Calculated properties

Task: estimate the the RPA on formation and cohesion (on r2SCAN's orbitals) result for HfTiRu2 in P4/mmm (remark: from hcp Ti).
Answer: formation energy by the RPA -0.779 eV per atom

Q: What does the RPA on formation and cohesion (on r2SCAN's orbitals) give for scheelite-type BaWO$_4$ in No. 88?
A: The formation energy by the RPA is -2.81 eV per atom and the cohesive energy by the RPA is 6.15 eV per atom.
Experimentally, it has a formation enthalpy of -407.7 kcal/mol (298 K).